Simulation summary

According to r2SCAN-D4//ωB97X-D3(BJ), the gas-phase dissociative electron attachment e⁻ + TiCl3(OiPr) → TiCl3 + OiPr⁻ (remark: not checked against measurements) has a reaction threshold energy from thermochemistry at 0 K of 2.62 eV. According to PBEsol + harmonic transition-state theory on rescaled r2SCAN geometries and vibrations, H interstitial migration in OsAl in Pm-3m, No. 221 (no tunneling) (remark: not checked against measurements) has a log₁₀[D(100 °C)/(m² s⁻¹)] of -9.3, a log₁₀[D(400 °C)/(m² s⁻¹)] of -8.1, a log₁₀[D(800 °C)/(m² s⁻¹)] of -7.5, an apparent activation energy of the diffusion coefficient at 400 °C of 0.21 eV and a log10 D_0 (D_0 in m²/s, T = 400 °C) of -6.5.